Computed values

KNaLaNbO5 (space group P4/nmm), (100) surface, 5.8 Å film by HSE06 hybrid DFT → electron affinity 1.86 eV
CaYNi2As2 (space group P63/mmc) by AM05 → density of states within about 0.4 eV of the Fermi level 0.570 states/eV per atom
TiCu2Ge (space group P4/mmm), neutral B interstitial, 32-atom cell, from the pure elements by r2SCAN meta-GGA → formation energy 0.51 eV
In2MnZr2S6 (space group C2/m), (010) surface, 10.9 Å film by DFT (PBEsol) (remark: not the ground state) → net magnetic moment 0.45 μB per atom
TiMo3C2N2 (space group P3m1), neutral V_Mo center (site 1 of 3), cell size N_atoms = 32 by r2SCAN meta-GGA (remark: doubtful: the cell isn't fully relaxed) → density of states within about 0.4 eV of the Fermi level 0.469 states/eV per atom, spin polarisation near the Fermi level -10.20 %, net spin moment of the cell 2.812 μB, largest spin moment on one atom 0.486 μB
Hg2SeTe (space group P-4m2), Cl substituting for Te, 12.5% Cl by r2SCAN meta-GGA → lattice constant a 4.525 Å, lattice constant c 12.73 Å, mean distance from the doped site to its 4 nearest neighbours 2.990 Å, change in volume per atom 0.381 %
Ti2WCu4Al (space group P21/m), (010) surface, 8.4 Å film by r²SCAN+D3(BJ) (remark: doubtful: it includes the strain energy of another functional's geometry) → surface energy 2.56 J/m²
SrCdCr2O8 (space group I-4m2) by r2SCAN meta-GGA → volume 14.2 Å³ per atom
stannite-type CZTS by r²SCAN+D3(BJ)-ATM → calculated widest gap near the Fermi level 0.372 eV, calculated gap between filled and empty levels 0.372 eV
BaGa2Ge2(10-11) surface (space group P-3m1), 10.0-Å-thick slab by DFT (PBEsol) → surface energy 0.42 J/m²
NbSn4S6Se4 (space group P3m1), Cl_S center (site 2 of 6), 1 in every 24 substituted by optB88-vdW → density of states within about 0.4 eV of the Fermi level 0.249 states/eV per atom
Ga2V2O7 (space group C2/m), (110) surface, 14.6 Å film by DFT (PBEsol) → largest spin moment on one atom 1.101 μB
PdPtSn (space group P31m), neutral C_i center, pure-element reservoirs, 27-atom supercell by r2SCAN meta-GGA → formation energy 3.46 eV
BaY4In5(110) surface (space group P4/mmm), 5.3-Å-thick slab by r2SCAN meta-GGA (remark: doubtful) → density of states within about 0.2 eV of the Fermi level 0.707 states/eV per atom
MoNi2Cu (space group P4/mmm), Zn_Ni center, 1 in every 16 substituted by DFT-LDA → density of states within about 0.4 eV of the Fermi level 0.756 states/eV per atom
Sr2Pt4NiSi3 (space group P-4m2), neutral Pt_Si center (4-fold site), cell size N_atoms = 30 by HSE06 hybrid DFT → density of states within about 0.4 eV of the Fermi level 0.407 states/eV per atom
Ni5As2(110) surface (space group Ibam), 10.3-Å-thick slab by HSE12s → calculated band gap 0.00 eV
NbNi3(001) surface (space group Pmmn), 9.0-Å-thick slab by HSE06 hybrid DFT (remark: doubtful: it includes the strain energy of another functional's geometry) → surface energy 2.65 J/m²
TiNbAu (space group P4/nmm) by r2SCAN meta-GGA → lattice constant a 3.334 Å, lattice constant c 9.302 Å, density 10.85 g/cm³, mean distance to the nearest neighbour 2.763 Å, shortest distance between two atoms 2.745 Å
thallium arsenic selenide(11-20) surface (space group R3m), 4.9-Å-thick slab by DFT (PBEsol) → electron affinity 2.84 eV
Ta6Cr5Mn (space group Immm), (001) surface, 6.5 Å film by r²SCAN+rVV10 → work function 4.75 eV
Zr6BiSb (space group Pm-3), As_Bi center, 1 in every 4 substituted by DFT (PBEsol) → substitution energy -0.83 eV
InGa2N2As (space group P3m1), neutral V_Ga center (next to 4 As), cell size N_atoms = 48 by rMS-RPBEl (remark: doubtful) → net spin moment of the cell 0.334 μB, largest spin moment on one atom 0.045 μB
PtPdCu6 (space group P4/mmm), Mn_Pd center, 1 in every 4 substituted by r2SCAN meta-GGA → lattice constant a 3.674 Å, lattice constant c 7.375 Å, mean distance from the doped site to its 12 nearest neighbours 2.593 Å, change in volume per atom 0.028 %
Ba2Sr3Pd(100) surface (space group Immm), 6.6-Å-thick slab by DFT (PBEsol) → density of states within about 0.2 eV of the Fermi level 1.234 states/eV per atom
barium zinc oxysulfide(110) surface (space group Pca21), 10.2-Å-thick slab by r²SCAN+D4+SOC → electron affinity 1.90 eV
La2Mn3ZnGe4 (space group P-4m2), neutral Ge-on-Mn antisite (site 3 of 3), 30-atom cell, from the pure elements by DFT (PBEsol) → formation energy 0.42 eV
NbMoS4 (space group Pmmn) by HSE06+D3(BJ) → calculated band gap 0.00 eV
HfTi2In (space group P4/mmm), Zn_In center, 1 in every 8 substituted by OFR2 (remark: doubtful: it includes the strain energy of another functional's geometry) → substitution energy 0.33 eV
Mn3Fe3PtNi (space group P4mm), vanadium-on-manganese substitution (next to 4 Fe, 4 Mn and 4 Ni), 1 in every 12 substituted by r2SCAN meta-GGA (remark: doubtful) → density of states within about 0.4 eV of the Fermi level 0.599 states/eV per atom, spin polarisation near the Fermi level -59.96 %, net spin moment of the cell 51.74 μB, largest spin moment on one atom 3.807 μB
Al2CS (space group P-4m2), Sn substituting for Al, 1 in 16 by WC (remark: doubtful: it includes the strain energy of another functional's geometry) → substitution energy 1.99 eV
RuPtZnAl (space group F-43m), (110) surface, 8.5 Å film by PET-MAD-S 1.6 (machine-learned potential) → surface energy 1.99 J/m²